Computed values

Crystal, Symmetry, System, Method, Result
CsRbLa2O4, P-6m2, -, PBEsol, electron effective mass 0.62 m_0
ZrTa3Pt2Ge4, P1, P1 order with 50% unlike pairs, r2SCAN, D(E) averaged from about 0.4 eV below to about 0.4 eV above EF 0.407 states/eV per atom